Simulation summary

InP (F-43m) at a substitutional Si doping level of 3.1×10²⁰ cm⁻³ (P-site dopant fraction x = 1.56%) (neutral dopants in a periodic supercell, lattice constants fixed at the undoped r2SCAN+rVV10 values, without SOC) was studied in r2SCAN meta-GGA (remark: not checked against measurements), where its change in VBM energy due to doping, with the host atom cores as reference equals 0.104 eV, its unfolded weight at the valence band edge Ev equals 83 %, its Si character of the VBM equals 5.4 %, its host-core-aligned shift of the conduction band minimum (CBM) with doping equals 0.041 eV, its Bloch spectral weight of the CB edge equals 99 % and its Si-projected weight of the conduction-band edge equals 0.4 %.

Within HSE06 on r2SCAN geometries, silicon-doped P6₃mc ZnO with 2.08% substitution on the zinc sublattice (8.8×10²⁰ dopant atoms/cm³) (neutral dopants arranged periodically, fixed undoped r2SCAN cell, without spin-orbit interaction) (remark: not checked against measurements) is found to have a change in VBM energy due to doping, with the host atom cores as reference of -0.029 eV, an unfolded weight at the valence band edge Ev of 86 %, a Si character of the VBM of 0.0 %, a host-core-aligned shift of the conduction band minimum (CBM) with doping of -0.248 eV, a Bloch spectral weight of the CB edge of 98 % and a Si-projected weight of the conduction-band edge of 0.7 %.

Within r2SCAN meta-GGA, InAs (F-43m) at a substitutional S doping level of 2.8×10²⁰ cm⁻³ (As-site dopant fraction x = 1.56%) (neutral dopants in a periodic supercell, lattice constants fixed at the undoped r2SCAN+rVV10 values, without SOC) (remark: not checked against measurements) is found to have a change in VBM energy due to doping, with the host atom cores as reference of -0.031 eV, an unfolded weight at the valence band edge Ev of 98 %, a S character of the VBM of 0.4 %, a host-core-aligned shift of the conduction band minimum (CBM) with doping of -0.054 eV, a Bloch spectral weight of the CB edge of 99 % and a S-projected weight of the conduction-band edge of 0.8 %.

Within r2SCAN meta-GGA, F-43m SiGe with [Sb_Si] = 1.5×10²¹ cm⁻³ (6.25% of Si sites) (ordered alloy supercell, periodic charge-neutral doping, pristine r2SCAN lattice constants, SOC not included) (remark: not checked against measurements) is found to have a change in VBM energy due to doping, with the host atom cores as reference of -0.079 eV, an unfolded weight at the valence band edge Ev of 98 %, a Sb character of the VBM of 5.6 %, a host-core-aligned shift of the conduction band minimum (CBM) with doping of -0.105 eV, a Bloch spectral weight of the CB edge of 97 % and a Sb-projected weight of the conduction-band edge of 8.3 %.

Within r2SCAN meta-GGA, 3C-SiC (F-43m) with In on 0.926% of the C sites (4.5×10²⁰ cm⁻³) (periodic array of neutral dopants, at the undoped r2SCAN lattice, no spin-orbit coupling) (remark: not checked against measurements) is found to have a change in VBM energy due to doping, with the host atom cores as reference of -0.066 eV, an unfolded weight at the valence band edge Ev of 90 %, an In character of the VBM of 0.5 %, a VBM spin splitting (minority − majority) of 0.006 eV, a host-core-aligned shift of the conduction band minimum (CBM) with doping of 0.009 eV and a Bloch spectral weight of the CB edge of 97 %.

Within TASK on r2SCAN geometries, β-Ga₂O₃ (C2/m) with substitutional W_Ga at a concentration of 3.2×10²¹ cm⁻³ (8.33% of Ga sites) (r2SCAN cell dimensions of the dopant-free crystal, periodic neutral dopants on 6-coordinate sites with O ligands, local point group m, spin-orbit effects excluded) (remark: not checked against measurements) is found to have a change in VBM energy due to doping, with the host atom cores as reference of -0.086 eV, an unfolded weight at the valence band edge Ev of 96 %, a W character of the VBM of 0.2 %, a VBM spin splitting (minority − majority) of 0.030 eV, a host-core-aligned shift of the conduction band minimum (CBM) with doping of 0.203 eV and a Bloch spectral weight of the CB edge of 89 %.

Within r2SCAN meta-GGA, heavily magnesium-doped ZnO (P63mc, 6.25% of the zinc replaced, 2.6×10²¹ dopant atoms/cm³) (neutral dopants arranged periodically, fixed undoped r2SCAN cell, without spin-orbit interaction) (remark: not checked against measurements) is found to have a change in VBM energy due to doping, with the host atom cores as reference of -0.053 eV, an unfolded weight at the valence band edge Ev of 94 %, a Mg character of the VBM of 0.1 %, a host-core-aligned shift of the conduction band minimum (CBM) with doping of 0.087 eV, a Bloch spectral weight of the CB edge of 99 % and a Mg-projected weight of the conduction-band edge of 1.2 %.

Within LAK on r2SCAN geometries, Fd-3m Ge_(1−x)Bi_x with x = 1.56% (6.8×10²⁰ substitutional Bi atoms per cm³) (periodically doped with neutral impurities, r2SCAN cell parameters from before doping, excluding SOC, CB edge read at the L point) (remark: not checked against measurements) is found to have a change in VBM energy due to doping, with the host atom cores as reference of -0.032 eV, an unfolded weight at the valence band edge Ev of 99 %, a Bi character of the VBM of 2.3 %, a host-core-aligned shift of the conduction band minimum (CBM) with doping of -0.082 eV, a Bloch spectral weight of the CB edge of 95 % and a Bi-projected weight of the conduction-band edge of 2.8 %.

Within r2SCAN meta-GGA, SiGe (F-43m) at a substitutional Sb doping level of 3.7×10²⁰ cm⁻³ (Ge-site dopant fraction x = 1.56%) (ordered alloy supercell, periodic charge-neutral doping, pristine r2SCAN lattice constants, SOC not included) (remark: not checked against measurements) is found to have a change in VBM energy due to doping, with the host atom cores as reference of -0.022 eV, an unfolded weight at the valence band edge Ev of 100 %, a Sb character of the VBM of 1.1 %, a host-core-aligned shift of the conduction band minimum (CBM) with doping of -0.033 eV, a Bloch spectral weight of the CB edge of 99 % and a Sb-projected weight of the conduction-band edge of 2.6 %.

Within TASK on r2SCAN geometries, SiGe (F-43m) with Sb on 3.7% of the Si sites (8.7×10²⁰ cm⁻³) (ordered alloy, periodic array of neutral dopants, at the undoped r2SCAN lattice, no spin-orbit coupling) (remark: not checked against measurements) is found to have a change in VBM energy due to doping, with the host atom cores as reference of -0.049 eV, an unfolded weight at the valence band edge Ev of 99 %, a Sb character of the VBM of 3.4 %, a host-core-aligned shift of the conduction band minimum (CBM) with doping of -0.082 eV, a Bloch spectral weight of the CB edge of 98 % and a Sb-projected weight of the conduction-band edge of 4.2 %.

F-43m SiGe with [Sn_Si] = 1.5×10²¹ cm⁻³ (6.25% of Si sites) (ordered alloy supercell, periodic charge-neutral doping, pristine r2SCAN lattice constants, SOC not included) was studied in HSE06 on r2SCAN geometries (remark: not checked against measurements), where its change in VBM energy due to doping, with the host atom cores as reference equals 0.062 eV, its unfolded weight at the valence band edge Ev equals 96 %, its Sn character of the VBM equals 6.0 %, its host-core-aligned shift of the conduction band minimum (CBM) with doping equals 0.001 eV, its Bloch spectral weight of the CB edge equals 98 % and its Sn-projected weight of the conduction-band edge equals 4.2 %.

Ti-doped β-Ga₂O₃ (C2/m, 2.5% of Ga sites substituted, 9.5×10²⁰ cm⁻³) (uncharged dopants in a regular array, each next to 6 oxygen atoms, r2SCAN lattice as before doping, SOC ignored) was studied in TASK on r2SCAN geometries (remark: not checked against measurements), where its change in VBM energy due to doping, with the host atom cores as reference equals -0.009 eV, its unfolded weight at the valence band edge Ev equals 99 %, its Ti character of the VBM equals 0.1 %, its VBM spin splitting (minority − majority) equals -0.004 eV, its host-core-aligned shift of the conduction band minimum (CBM) with doping equals 0.080 eV and its Bloch spectral weight of the CB edge equals 95 %.

R3m-structured InGaZnO₄ with 7.7×10²⁰ Hf atoms per cubic centimeter in place of 6.25% of its In atoms (crystal with Ga and Zn in separate layers, periodic array of neutral dopants, at the undoped r2SCAN lattice, site symmetry 3m, no spin-orbit coupling) was studied in LAK on r2SCAN geometries (remark: not checked against measurements; another form is close in energy, and other methods may prefer it), where its change in VBM energy due to doping, with the host atom cores as reference equals 0.004 eV, its unfolded weight at the valence band edge Ev equals 99 %, its Hf character of the VBM equals 0.0 %, its host-core-aligned shift of the conduction band minimum (CBM) with doping equals 0.029 eV, its Bloch spectral weight of the CB edge equals 99 % and its Hf-projected weight of the conduction-band edge equals 0.7 %.

GaN (P63mc) with Sn on 1.39% of the Ga sites (6.1×10²⁰ cm⁻³) (periodic array of neutral dopants, at the undoped r2SCAN lattice, no spin-orbit coupling) was studied in r2SCAN meta-GGA (remark: not checked against measurements), where its change in VBM energy due to doping, with the host atom cores as reference equals -0.027 eV, its unfolded weight at the valence band edge Ev equals 99 %, its Sn character of the VBM equals 0.1 %, its host-core-aligned shift of the conduction band minimum (CBM) with doping equals -0.098 eV, its Bloch spectral weight of the CB edge equals 98 % and its Sn-projected weight of the conduction-band edge equals 2.1 %.

ZnO (P63mc) with Be on 2.78% of the Zn sites (1.2×10²¹ cm⁻³) (periodic array of neutral dopants, at the undoped r2SCAN lattice, no spin-orbit coupling) was studied in TASK on r2SCAN geometries (remark: not checked against measurements), where its change in VBM energy due to doping, with the host atom cores as reference equals -0.041 eV, its unfolded weight at the valence band edge Ev equals 93 %, its Be character of the VBM equals 0.0 %, its host-core-aligned shift of the conduction band minimum (CBM) with doping equals 0.018 eV, its Bloch spectral weight of the CB edge equals 100 % and its Be-projected weight of the conduction-band edge equals 0.7 %.

heavily hydrogen-doped ZnO (P63mc, 2.78% of the oxygen replaced, 1.2×10²¹ dopant atoms/cm³) (ordered neutral dopants, r2SCAN lattice parameters of the pristine host, site symmetry 3m, spin-orbit coupling neglected) was studied in HSE06 on r2SCAN geometries (remark: not checked against measurements; another form is close in energy, and other methods may prefer it), where its change in VBM energy due to doping, with the host atom cores as reference equals -0.043 eV, its unfolded weight at the valence band edge Ev equals 89 %, its H character of the VBM equals 0.0 %, its host-core-aligned shift of the conduction band minimum (CBM) with doping equals 0.069 eV, its Bloch spectral weight of the CB edge equals 95 % and its H-projected weight of the conduction-band edge equals 2.2 %.

Si3Ge (P-4m2) with Sn on 12.5% of the Ge sites (1.5×10²¹ cm⁻³) (ordered alloy, periodic array of neutral dopants, at the undoped r2SCAN lattice, no spin-orbit coupling) was studied in r2SCAN meta-GGA (remark: not checked against measurements), where its change in VBM energy due to doping, with the host atom cores as reference equals 0.054 eV, its unfolded weight at the valence band edge Ev equals 97 %, its Sn character of the VBM equals 7.0 %, its host-core-aligned shift of the conduction band minimum (CBM) with doping equals -0.016 eV, its Bloch spectral weight of the CB edge equals 98 % and its Sn-projected weight of the conduction-band edge equals 6.0 %.

tetragonal SnO₂ (P42/mnm) with 6.25% of the Sn atoms replaced by Mo (1.7×10²¹ cm⁻³) (neutral dopants arranged periodically, fixed undoped r2SCAN cell, without spin-orbit interaction) was studied in HSE06 on r2SCAN geometries (remark: not checked against measurements), where its change in VBM energy due to doping, with the host atom cores as reference equals 0.016 eV, its unfolded weight at the valence band edge Ev equals 100 %, its Mo character of the VBM equals 0.0 %, its VBM spin splitting (minority − majority) equals 0.012 eV, its host-core-aligned shift of the conduction band minimum (CBM) with doping equals 0.230 eV and its Bloch spectral weight of the CB edge equals 94 %.

Within LAK on r2SCAN geometries, InGaZnO4 (R3m) with Sn on 25% of the In sites (3.1×10²¹ cm⁻³) (crystal with Ga and Zn in separate layers, periodic array of neutral dopants, at the undoped r2SCAN lattice, no spin-orbit coupling) (remark: not checked against measurements) is found to have a change in VBM energy due to doping, with the host atom cores as reference of 0.019 eV, an unfolded weight at the valence band edge Ev of 99 %, a Sn character of the VBM of 0.0 %, a host-core-aligned shift of the conduction band minimum (CBM) with doping of -0.259 eV, a Bloch spectral weight of the CB edge of 97 % and a Sn-projected weight of the conduction-band edge of 9.2 %.

Within HSE06 on r2SCAN geometries, Fd-3m Ge_(1−x)Sn_x with x = 1.85% (8.1×10²⁰ substitutional Sn atoms per cm³) (periodically doped with neutral impurities, r2SCAN cell parameters from before doping, excluding SOC, CB edge read at the L point) (remark: not checked against measurements) is found to have a change in VBM energy due to doping, with the host atom cores as reference of 0.030 eV, an unfolded weight at the valence band edge Ev of 99 %, a Sn character of the VBM of 3.2 %, a host-core-aligned shift of the conduction band minimum (CBM) with doping of 0.024 eV, a Bloch spectral weight of the CB edge of 99 % and a Sn-projected weight of the conduction-band edge of 1.2 %.

Within TASK on r2SCAN geometries, InGaZnO₄ (R3m) containing 1.4×10²¹ cm⁻³ of Sb_In defects (11.1% of In sites) (periodically doped crystal, Ga and Zn segregated by layer, neutral dopants, cell held at the pristine r2SCAN size and shape, no spin-orbit interaction) (remark: not checked against measurements) is found to have a change in VBM energy due to doping, with the host atom cores as reference of -0.002 eV, an unfolded weight at the valence band edge Ev of 100 % and a Sb character of the VBM of 0.0 %.

SiGe (F-43m) at a substitutional B doping level of 7.3×10²⁰ cm⁻³ (Ge-site dopant fraction x = 3.12%) (ordered alloy supercell, periodic charge-neutral doping, pristine r2SCAN lattice constants, SOC not included) was studied in HSE06 on r2SCAN geometries (remark: not checked against measurements), where its change in VBM energy due to doping, with the host atom cores as reference equals 0.085 eV, its unfolded weight at the valence band edge Ev equals 99 %, its B character of the VBM equals 1.6 %, its host-core-aligned shift of the conduction band minimum (CBM) with doping equals 0.044 eV, its Bloch spectral weight of the CB edge equals 99 % and its B-projected weight of the conduction-band edge equals 0.4 %.

Fd-3m Ge_(1−x)N_x with x = 0.781% (3.4×10²⁰ substitutional N atoms per cm³) (periodically doped with neutral impurities, r2SCAN cell parameters from before doping, excluding SOC, CB edge read at the L point) was studied in TASK on r2SCAN geometries (remark: not checked against measurements), where its change in VBM energy due to doping, with the host atom cores as reference equals -0.037 eV, its unfolded weight at the valence band edge Ev equals 96 %, its N character of the VBM equals 0.8 %, its host-core-aligned shift of the conduction band minimum (CBM) with doping equals -0.018 eV, its Bloch spectral weight of the CB edge equals 87 % and its N-projected weight of the conduction-band edge equals 0.8 %.

4H-SiC (P63mc) with Te on 2.08% of the Si sites (1.0×10²¹ cm⁻³) (periodic array of neutral dopants, site beside 4 C (hexagonal), at the undoped r2SCAN lattice, site symmetry 3m, no spin-orbit coupling) was studied in HSE06 on r2SCAN geometries (remark: not checked against measurements; another form is close in energy, and other methods may prefer it), where its change in VBM energy due to doping, with the host atom cores as reference equals -0.041 eV, its unfolded weight at the valence band edge Ev equals 98 % and its Te character of the VBM equals 0.7 %.